First-principles data

An O atom (bonded to 4 In; 3.92 Å from the defect) at an O vacancy holding one H (charge -1; as H on metal; the missing O was bonded to 3 In and 1 Zn; nearest metals In at 2.0 Å, In at 2.1 Å, Zn at 2.3 Å, In at 2.5 Å and Zn at 3.3 Å) in amorphous In-Ga-Zn-O (In:Ga:Zn = 2:1:1) was studied in LAK on r²SCAN geometries (remark: such values missed their lab check; a learned potential made the glass; it may ionize in a larger cell; metals trap two of the electrons, and in HSE06 such forms are almost never as stable as charge +1; includes a lasting rearrangement of the glass), where its quadrupole coupling C_Q of ¹⁷O equals 3.29 MHz.
Within HSE06 on r²SCAN geometries, an O atom (bonded to 3 In and 1 Zn; 3.23 Å from the defect) at interstitial H (charge -1; as H on metal; nearest metals Zn at 1.7 Å, Zn at 1.9 Å, In at 2.2 Å, Ga at 2.7 Å and Ga at 3.1 Å) in InGaZnO4 quenched into the amorphous state at 3 K ps⁻¹ (remark: such values missed their lab check; a learned potential made the glass; usually not the lowest form at this charge; includes a lasting rearrangement of the glass) is found to have a quadrupole coupling C_Q of ¹⁷O of 1.77 MHz.
An O atom (bonded to 1 In, 1 Ga and 1 Zn; 2.57 Å from the defect) at interstitial H (charge -1; as H on metal; nearest metals Zn at 1.7 Å, Zn at 1.7 Å, Ga at 2.8 Å, Ga at 3.0 Å and Ga at 3.4 Å) in amorphous In-Ga-Zn-O (In:Ga:Zn = 1:3:2) was studied in LAK on r²SCAN geometries (remark: such values missed their lab check; a learned potential made the glass; usually not the lowest form at this charge), where its quadrupole coupling C_Q of ¹⁷O equals 4.37 MHz.
An O atom (bonded to 3 In; 3.99 Å from the defect) at an O vacancy (charge 0; the missing O was bonded to 2 In, 1 Ga and 1 Zn; nearest metals Ga at 1.5 Å, In at 1.9 Å, Zn at 2.0 Å, In at 2.6 Å and Ga at 3.0 Å) in amorphous In-Ga-Zn-O (In:Ga:Zn = 3:1:2) was studied in HSE06 on r²SCAN geometries (remark: such values missed their lab check; a learned potential made the glass), where its quadrupole coupling C_Q of ¹⁷O equals 4.97 MHz.
An O atom (bonded to 3 Ga; 1.86 Å from the defect) at interstitial H (charge -1; as a hydroxyl; nearest metals Ga at 2.5 Å, In at 2.6 Å, Ga at 2.7 Å, Ga at 3.0 Å and Ga at 3.1 Å) in amorphous indium-gallium oxide (1:5 In:Ga) was studied in LAK on r²SCAN geometries (remark: such values missed their lab check; a learned potential made the glass; metals trap two of the electrons, and in HSE06 such forms are almost never as stable as charge +1), where its quadrupole coupling C_Q of ¹⁷O equals 3.73 MHz.
Within HSE06 on r²SCAN geometries, an O atom (bonded to 4 In; 3.47 Å from the defect) at an O vacancy (charge +2; the missing O was bonded to 2 In and 1 Ga; nearest metals In at 2.4 Å, In at 2.5 Å, Ga at 3.0 Å, In at 3.2 Å and Ga at 3.4 Å) in amorphous indium-gallium oxide (3:1 In:Ga) (remark: such values missed their lab check; a learned potential made the glass) is found to have a quadrupole coupling C_Q of ¹⁷O of 3.76 MHz.
An O atom (bonded to 1 Ga and 2 Zn at 1.81 to 1.94 Å) in amorphous gallium-zinc oxide (2:1 Ga:Zn) (defect-free, quenched sample 2) was studied in HSE06 on r²SCAN geometries (remark: such values missed their lab check; a learned potential made the glass), where its quadrupole coupling C_Q of ¹⁷O equals -4.07 MHz.
Within r²SCAN with semicore states, an O atom (bonded to 3 In and 1 Ga at 1.88 to 2.32 Å) in amorphous In-Ga-Zn oxide (In:Ga:Zn = 2:2:1) (defect-free, quenched sample 4) (remark: such values missed their lab check; a learned potential made the glass; the sign means little, as η is near 1) is found to have a quadrupole coupling C_Q of ¹⁷O of 3.36 MHz.
Within LAK on r²SCAN geometries, an O atom (of a hydroxyl; neighbours Ga at 1.84 Å (which has 4 O), Ga at 1.89 Å (5 O); H at 1.044 Å; 1.04 Å from the defect) at interstitial H (charge +1; as a hydroxyl; nearest metals Ga at 2.3 Å, Ga at 2.4 Å, Zn at 2.4 Å, Ga at 2.7 Å and Ga at 2.8 Å) in amorphous gallium-zinc oxide (5:1 Ga:Zn) (remark: such values missed their lab check; a learned potential made the glass) is found to have a quadrupole coupling C_Q of ¹⁷O of 4.05 MHz and a field-gradient asymmetry η of 0.50.
An O atom (bonded to 1 In, 1 Ga and 2 Zn; 3.28 Å from the defect) at interstitial H (charge -1; as H on metal; nearest metals Ga at 1.6 Å, Zn at 2.1 Å, Ga at 2.7 Å, Ga at 3.1 Å and Ga at 3.2 Å) in amorphous In-Ga-Zn-O (In:Ga:Zn = 1:2:1) was studied in LAK on r²SCAN geometries (remark: such values missed their lab check; a learned potential made the glass; usually not the lowest form at this charge; includes a lasting rearrangement of the glass; the sign means little, as η is near 1), where its quadrupole coupling C_Q of ¹⁷O equals -3.41 MHz.
Within DFT-r2SCAN, an O atom (bonded to 1 In and 2 Ga; 3.42 Å from the defect) at an O vacancy (charge 0; the missing O was bonded to 4 In; nearest metals In at 1.7 Å, In at 2.1 Å, In at 2.5 Å, In at 2.6 Å and Ga at 3.8 Å) in amorphous In-Ga oxide (In:Ga = 1:1) (remark: such values missed their lab check; a learned potential made the glass; includes a lasting rearrangement of the glass) is found to have a quadrupole coupling C_Q of ¹⁷O of 4.88 MHz and a field-gradient asymmetry η of 0.47.
Within HSE06 on r²SCAN geometries, an O atom (bonded to 4 In; 2.81 Å from the defect) at interstitial H (charge -1; as H on metal; nearest metals Zn at 1.7 Å, In at 2.0 Å, Zn at 2.7 Å, In at 2.8 Å and In at 3.2 Å) in amorphous indium-zinc oxide (2:1 In:Zn) (remark: such values missed their lab check; a learned potential made the glass; usually not the lowest form at this charge) is found to have a quadrupole coupling C_Q of ¹⁷O of -2.45 MHz.
An O atom (bonded to 3 In; to 3 In and 1 Zn without the defect; 2.93 Å from the defect) at interstitial H (charge +1; as a hydroxyl; nearest metals Zn at 2.4 Å, In at 2.5 Å, Zn at 2.6 Å, In at 2.6 Å and In at 2.7 Å) in amorphous In-Zn oxide (In:Zn = 1:1) was studied in HSE06 on r²SCAN geometries (remark: such values missed their lab check; a learned potential made the glass), where its quadrupole coupling C_Q of ¹⁷O equals 4.37 MHz.
Within r²SCAN with semicore states, an O atom (bonded to 2 In and 1 Ga at 1.85 to 2.18 Å) in amorphous In-Ga-Zn-O (In:Ga:Zn = 10:1:1) (defect-free, quenched sample 2) (remark: such values missed their lab check; a learned potential made the glass) is found to have a quadrupole coupling C_Q of ¹⁷O of 2.63 MHz.
An O atom (bonded to 1 Ga and 3 Zn; to 4 Zn without the defect; 2.93 Å from the defect) at an O vacancy (charge 0; the missing O was bonded to 2 Ga and 1 Zn; nearest metals Ga at 1.3 Å, Ga at 1.3 Å, Zn at 3.0 Å, Zn at 3.0 Å and Zn at 3.5 Å) in amorphous In-Ga-Zn-O (In:Ga:Zn = 1:3:6) was studied in HSE06 on r²SCAN geometries (remark: such values missed their lab check; a learned potential made the glass; includes a lasting rearrangement of the glass), where its quadrupole coupling C_Q of ¹⁷O equals -3.15 MHz.
Within r²SCAN with semicore states, an O atom (bonded to 4 Zn at 1.89 to 2.05 Å) in amorphous indium-zinc oxide (1:3 In:Zn) (defect-free, quenched sample 2) (remark: such values missed their lab check; a learned potential made the glass) is found to have a quadrupole coupling C_Q of ¹⁷O of 3.32 MHz.
Within LAK on r²SCAN geometries, an O atom (bonded to 1 In, 1 Ga and 2 Zn; 3.34 Å from the defect) at an O vacancy (charge 0; the missing O was bonded to 1 In and 3 Ga; nearest metals In at 1.8 Å, Ga at 2.0 Å, Ga at 2.3 Å, Ga at 2.3 Å and Zn at 3.5 Å) in amorphous In-Ga-Zn-O (In:Ga:Zn = 2:3:1) (remark: such values missed their lab check; a learned potential made the glass; the sign means little, as η is near 1) is found to have a quadrupole coupling C_Q of ¹⁷O of 3.42 MHz.
An O atom (bonded to 1 In and 3 Zn; 3.58 Å from the defect) at interstitial H (charge -1; as a hydroxyl; nearest metals Ga at 2.4 Å, Zn at 2.5 Å, Zn at 2.5 Å, In at 2.5 Å and Zn at 2.6 Å) in amorphous In-Ga-Zn oxide (In:Ga:Zn = 2:1:3) was studied in DFT-r2SCAN (remark: such values missed their lab check; a learned potential made the glass; it may ionize in a larger cell; metals trap two of the electrons, and in HSE06 such forms are almost never as stable as charge +1; includes a lasting rearrangement of the glass), where its quadrupole coupling C_Q of ¹⁷O equals -2.36 MHz and its field-gradient asymmetry η equals 0.82.
Within LAK on r²SCAN geometries, an O atom (bonded to 2 In and 1 Ga; 3.42 Å from the defect) at interstitial H (charge -1; as a hydroxyl; nearest metals Ga at 2.4 Å, Zn at 2.5 Å, Ga at 2.8 Å, Ga at 2.9 Å and In at 3.0 Å) in amorphous In-Ga-Zn-O (In:Ga:Zn = 4:2:3) (remark: such values missed their lab check; a learned potential made the glass; it may ionize in a larger cell; metals trap two of the electrons, and in HSE06 such forms are almost never as stable as charge +1; includes a lasting rearrangement of the glass) is found to have a quadrupole coupling C_Q of ¹⁷O of 3.94 MHz.
An O atom (bonded to 1 Ga and 3 Zn at 1.90 to 2.16 Å) in amorphous gallium-zinc oxide (1:5 Ga:Zn) (defect-free, quenched sample 2) was studied in LAK on r²SCAN geometries (remark: such values missed their lab check; a learned potential made the glass), where its quadrupole coupling C_Q of ¹⁷O equals -2.76 MHz.
An O atom (bonded to 2 In and 1 Ga; 2.69 Å from the defect) at an O vacancy holding two H (charge 0; as two H on metals; the missing O was bonded to 4 In; nearest metals In at 2.2 Å, In at 2.2 Å, In at 2.2 Å, In at 2.3 Å and In at 3.7 Å) in amorphous In-Ga-Zn-O (In:Ga:Zn = 4:1:1) was studied in DFT-r2SCAN (remark: such values missed their lab check; a learned potential made the glass; includes a lasting rearrangement of the glass), where its quadrupole coupling C_Q of ¹⁷O equals 4.74 MHz and its field-gradient asymmetry η equals 0.31.
Within DFT-r2SCAN, an O atom (bonded to 3 In; 2.41 Å from the defect) at an O vacancy (charge +2; the missing O was bonded to 4 In; nearest metals In at 2.1 Å, In at 2.2 Å, In at 2.3 Å, In at 2.7 Å and In at 3.5 Å) in amorphous In2O3 (remark: such values missed their lab check; a learned potential made the glass; the structure isn't a minimum in HSE06; includes a lasting rearrangement of the glass) is found to have a quadrupole coupling C_Q of ¹⁷O of 5.03 MHz and a field-gradient asymmetry η of 0.76.
Within LAK on r²SCAN geometries, an O atom (bonded to 4 Zn; 2.65 Å from the defect) at interstitial H (charge +1; as a hydroxyl; nearest metals Zn at 2.5 Å, Zn at 2.5 Å, Zn at 2.6 Å, Zn at 2.7 Å and Zn at 2.8 Å) in amorphous indium-zinc oxide (1:5 In:Zn) (remark: such values missed their lab check; a learned potential made the glass; includes a lasting rearrangement of the glass) is found to have a quadrupole coupling C_Q of ¹⁷O of -1.68 MHz.